DFT results

crystal	symmetry	functional	result	experiment
hexagonal GaN (gallium nitride)	P6̄m2, #187	DFT-LDA	modulus of rigidity (Hill average) 48.26 GPa; modulus of elasticity (Hill average) 125.5 GPa; elastic tensor component C11 442.1 GPa; elastic tensor component C12 256.0 GPa; elastic tensor component C13 28.30 GPa	GaN (P63mc): shear modulus = 118 GPa, Young's modulus = 320 GPa
trigonal Bi₂TeSe	P3m1, #156	GFN1-xTB (tight binding)	modulus of rigidity (Hill average) 17.71 GPa; modulus of elasticity (Hill average) 48.58 GPa; elastic tensor component C11 92.58 GPa; elastic tensor component C12 46.64 GPa; elastic tensor component C13 54.44 GPa; elastic tensor component C33 73.64 GPa	-